Simulation summary

At the r2SCAN+D3(BJ)-ATM level, ordered Ba2PCl0.5Br0.5 (P2/m) (remark: doubtful) shows a hole mass (harmonic mean over directions) of 1.625 m_e.
At the SCAN level, InAlSi2O7 (C2) shows a hole mass (harmonic mean over directions) of 2.305 m_e.
At the r²SCAN level, Zn2Ge3O8 (C2/m) (remark: doubtful) shows a hole mass (harmonic mean over directions) of 1.598 m_e.
At the LDA level, CdAgCuSiSe2Te2 (P1) (remark: doubtful: the gap is so narrow that the bands may be inverted) shows a hole mass (harmonic mean over directions) of 0.131 m_e.
At the OFR2 level, MgAgRbCl4 (I4mm) shows a hole mass (harmonic mean over directions) of 2.558 m_e.
According to TM, Cs2Al2Sb2S (C2/m) has a hole mass (harmonic mean over directions) of 0.417 m_e.
At the PBEsol level, KBa2SbO5 (Immm) (remark: doubtful) shows a hole mass (harmonic mean over directions) of 1.756 m_e.
In the lab, BiSbTe3 (R-3m) shows a hole mass of 0.14 m_e (single crystal, cyclotron mass, p-type metallic sample, Shubnikov-de Haas oscillations). According to r2SCAN+D3(BJ), BiSbTe3 (P2/m) has a hole mass (harmonic mean over directions) of 0.129 m_e, a highest zone-centre vibration of the computed cell of 161.8 cm⁻¹ and an energy of mixing from Sb2Te3 and Bi2Te3 in the R-3m structure of 2.220 meV/atom.